We ran rSCAN on PtI3 in C2/c and found that its calculated band gap Eg is 0.4 eV.

When a (11-20) film of CoNiCu3 (about 7 Å thick) is calculated with DFT-HSE06, the calculated band gap Eg is 0.0 eV.